1. Ti2VPd in #123: DFT (r2SCAN) shear modulus 53 GPa, Young's modulus E 142 GPa
2. ordered Hf0.5Zr0.5O2 in #115: DFT (r2SCAN) shear modulus 63 GPa, Young's modulus E 171 GPa